Computed values

We ran LAK on r²SCAN geometries on an In atom (neighbours O at 2.08, 2.20, 2.25 and 2.30 Å; nearest metal Ga at 2.91 Å; 2.83 Å from the defect) with the most spin in its sphere at an O vacancy holding one H (charge 0; as H on metal; the missing O was bonded to 1 In, 1 Ga and 1 Zn; nearest metals Zn at 1.7 Å, Ga at 1.9 Å, In at 2.8 Å, Ga at 3.2 Å and Zn at 3.7 Å) in amorphous InGaZnO4 of low density (4.75 g/cm³) (remark: not checked against measurements; a learned potential made the glass; it may ionize in a larger cell; the isotropic part lacks core polarization; this form is never the stable one in HSE06) and found that its Fermi contact term for ¹¹⁵In is 4222 MHz, its principal hyperfine parameter A_ii of ¹¹⁵In (smallest in magnitude) is 4151 MHz, its A_mid(¹¹⁵In) (hyperfine principal value of intermediate magnitude) is 4158 MHz and its A_max(¹¹⁵In) (hyperfine principal value of largest magnitude) is 4358 MHz.